First-principles data

r²SCAN with spin–orbit coupling gives hexagonal WNiP2 (P6_3/mmc) (structure optimized with r2SCAN) a ballistic conductance per area (across the (0001) plane) of 0.333 ×10¹⁵ S/m², a ballistic conductance per area (across the (10-10) plane) of 0.341 ×10¹⁵ S/m², a ballistic conductance per area (across the (11-20) plane) of 0.335 ×10¹⁵ S/m² and a ballistic conductance per area (across the (10-11) plane) of 0.343 ×10¹⁵ S/m². r²SCAN-D4//ωB97X-D3(BJ) gives the gas-phase ligand exchange Pt(CH3)2(cod) + SiH2Cl2 → Pt(CH3)(cod)Cl + SiH2ClCH3 (cod: 1,5-cyclooctadiene) (remark: not checked against measurements; part of the path wasn't followed, so the barrier may be higher) an activation enthalpy at 298 K (from separated reactants, singlet path) of 117.6 kJ/mol.